HSE06 hybrid DFT run on cubic carbon (C) (Fd-3m), substitutional Y dopant, charge +2, spin 3/2, about C3v symmetry, nucleus: C with 4 C at 1.51 to 1.57 Å and 1 Y at 2.39 Å, 1.51 Å from the atom with the most spin, mean of 3 alike (remark: the ground state is unsure) finished: ¹³C Fermi contact term a = -4.51 MHz, axial component b of the carbon-13 hyperfine tensor (A∥ = a + 2b) = 0.86 MHz, spin density integrated over the atom's Voronoi cell = 0.008 electrons, s contribution to the site's PAW-sphere spin magnetisation = -0.002 electrons, p contribution to the site's PAW-sphere spin magnetisation = -0.004 electrons
DD-PBE0 on HSE06 geometries run on 4H-silicon carbide (P63mc), defect pair of a vanadium atom occupying a Si lattice site and an interstitial H atom, 4H polytype, charge +1, spin 1/2, on the quasi-cubic site of Si, about C1 symmetry, nucleus: C with 3 Si at 1.86 Å and 1 V at 1.98 Å, 1.98 Å from the atom with the most spin finished: ¹³C Fermi contact term a = -11.2 MHz, axial component b of the carbon-13 hyperfine tensor (A∥ = a + 2b) = 4.09 MHz, spin density integrated over the atom's Voronoi cell = 0.027 electrons